DFT results

CuAgAl10 (C2/m) by EAM (force field) => shear sound speed (polycrystalline) 2.874 km/s, Debye temperature (elastic) 379.4 K
CoAgCu3 (R3m) by MACE-MPA-0 (machine-learned potential) => isotropic shear modulus μ (Hill approximation) 47.04 GPa, Young's modulus (Voigt–Reuss–Hill average) 125.8 GPa, second-order elastic constant C$_{11}$ 220.4 GPa, second-order elastic constant C$_{12}$ 109.1 GPa, second-order elastic constant C$_{13}$ 71.28 GPa, second-order elastic constant C$_{33}$ 215.8 GPa
SrHfP$_2$O$_8$ (P-3m1) by GGA-PBEsol => frequency of the lowest Γ-point optical mode (negative values denote imaginary frequencies) -52.01 1/cm, ε$_∞$ (isotropic average) 3.113, orientationally averaged refractive index in the long-wavelength limit 1.764, linear birefringence (e-ray index minus o-ray index) 0.000
Rh$_4$CuAl$_5$ (P-6m2) by MACE-MPA-0 (machine-learned potential) (remark: without LO-TO splitting) => maximum zone-center phonon frequency (no LO-TO splitting) 292 1/cm
La$_3$CuGa$_2$ (P4/mmm) by r²SCAN => electronic density of states near the Fermi level (within about 0.4 eV) 0.787 states/eV per atom, ω$_{max}$(Γ) of the simulation cell 147.5 1/cm
BaRa$_3$Pd$_2$O$_6$ (C2) by LDA (remark: doubtful: it includes the strain energy of another functional's geometry) => enthalpy of mixing ΔH$_{mix}$ from the Immm end members Ra$_2$PdO$_3$ and Ba$_2$PdO$_3$ 2.467 meV per atom
CsAlSe$_3$ (Cc), -0.8% (001) biaxial strain by GGA-PBEsol => frequency of the lowest Γ-point optical mode (negative values denote imaginary frequencies) 22.09 1/cm
BaSrLuAsO$_6$ (F-43m) by MACE-MPA-0 (machine-learned potential) => isotropic shear modulus μ (Hill approximation) 87.27 GPa, Young's modulus (Voigt–Reuss–Hill average) 217.2 GPa, ω$_{max}$(Γ) of the simulation cell 720.4 1/cm, Hill-averaged Poisson ratio 0.245, polycrystalline P-wave velocity 6.032 km/s, shear sound speed (polycrystalline) 3.507 km/s
Cu$_2$Ge$_4$Sb$_5$As (Cm) by GGA-PBEsol => polycrystalline P-wave velocity 4.043 km/s, shear sound speed (polycrystalline) 2.144 km/s, Debye temperature (elastic) 239.7 K
TiMoS3Se (P3m1), +2.25% uniaxial strain along [11-20] by r2SCAN+D3(BJ) => electronic density of states near the Fermi level (within about 0.2 eV) 0.352 states/eV per atom, total energy per atom referenced to zero strain 4.712 meV per atom, tension-positive uniaxial stress 3.439 GPa
MoB$_3$ (R-3m), +2.4% biaxial (0001) strain at constant perpendicular cell length by WC => electronic density of states near the Fermi level (within about 0.2 eV) 0.124 states/eV per atom
Pb4SSe2Te (Cmmm) by TASK (remark: doubtful) => m$_h$* (harmonic average over directions) 0.145 m_0
Co$_3$Ge (Pm-3m) by HSE06 => mean atomic volume 12.3 A^3/atom
CaRh$_2$Zn$_2$B (P4/mmm) by PET-OMat-S (machine-learned potential) (remark: without LO-TO splitting) => maximum zone-center phonon frequency (no LO-TO splitting) 542 1/cm
Cd3ZnSe3Te (Pm), -2.4% biaxial strain in the (010) plane, other dimensions held by PET-MAD-S 1.6 (machine-learned potential) => frequency of the lowest Γ-point optical mode (negative values denote imaginary frequencies) 28.98 1/cm
beta-cristobalite SiO$_2$ (I-42d) by HSE06+BSE => exciton binding energy (lowest direct state) 1.327 eV, n(589 nm) with excitonic effects 1.535; vs expt.: SiO2 (amorphous, fused silica): refractive index 1.484 (at 313.2 nm); SiO2 (α-quartz, P3121): exciton binding energy 0.6 eV (single crystal, approximate, absorption edge minus first exciton peak)